Q: What does HSE06 give for Rb2LiScBr6 [Fm-3m]?
A: The calculated direct band gap is 4.34 eV, the calculated band gap including spin-orbit coupling is 4.24 eV and the calculated minimum direct band gap with spin-orbit coupling is 4.24 eV.

Q: What does HSE06 give for Cl₂Cu₅O₁₂Se₄ [P2₁/c]?
A: The calculated direct band gap is 3.39 eV.

Task: estimate the HSE06 result for CsBC3BrF9 [P213].
Answer: calculated direct band gap 7.64 eV, calculated band gap including spin-orbit coupling 7.47 eV and calculated minimum direct band gap with spin-orbit coupling 7.51 eV

Task: estimate the HSE06 result for Ag₅Au₃S₄ [P1].
Answer: calculated direct band gap 1.91 eV, calculated band gap including spin-orbit coupling 1.83 eV and calculated minimum direct band gap with spin-orbit coupling 1.86 eV

Q: What does HSE06 give for H₈Li₆Mg [Fm3̄m]?
A: The calculated direct band gap is 4.73 eV and the calculated band gap including spin-orbit coupling is 4.73 eV.

Task: estimate the HSE06 result for NaInGe2Cl8 [P-1].
Answer: calculated direct band gap 3.79 eV and calculated band gap including spin-orbit coupling 3.75 eV

Q: What does r2SCAN+U give for Co₂NiO₂₄P₆Ti₃ [R3]?
A: The calculated direct band gap is 2.74 eV.

Q: What does HSE06 give for AtFrO₈S₂ [C2/m]?
A: The calculated direct band gap is 4.15 eV, the calculated band gap including spin-orbit coupling is 4.04 eV and the calculated minimum direct band gap with spin-orbit coupling is 4.23 eV.

Task: estimate the HSE06 result for CdFeO₈S₂ [C2/m].
Answer: calculated direct band gap 3.76 eV

Q: What does HSE06 give for CsPuSe₃Sn [P2₁/m]?
A: The calculated direct band gap is 1.44 eV.

Task: estimate the HSE06 result for C₁₄H₁₈Br₂N₂O₂ [P2₁/c].
Answer: calculated direct band gap 3.72 eV and calculated band gap including spin-orbit coupling 3.72 eV

Task: estimate the HSE06 result for CrS₄Se₂W₂ [R3m].
Answer: calculated direct band gap 0.78 eV and calculated band gap including spin-orbit coupling 0.06 eV